First-principles data

r2SCAN run on an O vacancy near the interface of SiO2 on Si3N4 (model 2), 2.2 Å into the amorphous SiO2 from interface 1, at a site bonded to 2 Si (remark: one site in one model; the same calculation in HSE06 missed its lab check) finished: 0/-1 trap level above the valence band edge of amorphous Si3N4 = 3.45 eV
r2SCAN run on interstitial H near the interface of amorphous Al2O3 on amorphous Si3N4, 2.3 Å into the amorphous Si3N4 from interface 2, bonded to 1 N at charge +1, bonded to 1 Al + 1 Si at charge -1 (remark: one site in one model; one charge is only metastable; the H stays a proton, with its electrons on the stack's own atoms; its depth differs with its charge; the same calculation in HSE06 missed its lab check) finished: 0/-1 trap level above the valence band edge of amorphous Si3N4 = -0.47 eV